Computed values

Within PBEsol, InN₄Sc₂Y in C2/m is found to have an average bond length from Sc to its 6 closest atoms of 2.259 Å.
LaLu₂S₆Sc in Pmn2₁ was studied in r2SCAN, where its average bond length from Sc to its 6 closest atoms equals 2.677 Å.